According to r2SCAN+D3(BJ), ZnIn3BiTe4 (space group P1, No. 1) has a ΔEf of -0.4 eV/atom.
According to DFT-LDA, MgSn2Se3 (space group P-3m1, No. 164) (remark: doubtful: it includes the strain energy of another functional's geometry) has a ΔEf of -0.7 eV/atom.
At the MS-PBEl level, Cd3PBrI2 (space group Pm) shows a ΔEf of -0.5 eV/atom.
At the PET-OMat-S (machine-learned potential) level, Mg2PdNi (space group P4/mmm, No. 123) shows a ΔEf of -0.4 eV/atom.
At the WC level, SrMg2Ag3 (space group P6/mmm, No. 191) (remark: doubtful: it includes the strain energy of another functional's geometry) shows a ΔEf of -0.2 eV/atom.
At the HSE06 hybrid DFT level, LiSnBr3 (space group P21/m, No. 11) shows a ΔEf of -1.2 eV/atom.
At the DFT (PBEsol) level, MgGeZn2SO3 (space group Pmm2, No. 25) shows a ΔEf of -1.3 eV/atom.
According to GAM, Zn2Ga2Sn2BiSb5 (space group C2, No. 5) has a ΔEf of 0.0 eV/atom.
According to BEEF-vdW, La5Nb2O12 (space group C2/m) has a ΔEf of -3.3 eV/atom.
At the BEEF-vdW level, In3Ge (space group I4/mmm) shows a ΔEf of 0.1 eV/atom.
At the r2SCAN+SOC level, SrPdZn2In (space group Imm2, No. 44) shows a ΔEf of -0.5 eV/atom.
At the DFT (PBEsol) level, Mg3ZnZr4Rh4 (space group I4mm, No. 107) shows a ΔEf of -0.5 eV/atom.
At the PET-OMat-S (machine-learned potential) level, Sc2InAl3Sb6 (space group Pm, No. 6) shows a ΔEf of -0.2 eV/atom.
According to r2SCAN meta-GGA, baddeleyite-type TaNO has a ΔEf of -2.2 eV/atom.
According to r2SCAN meta-GGA, SrPt2ZnGa (space group I-4m2, No. 119) has a ΔEf of -0.8 eV/atom.
According to DFT (PBEsol), CsNaZn2Sb2 (space group P-3m1) has a ΔEf of -0.3 eV/atom.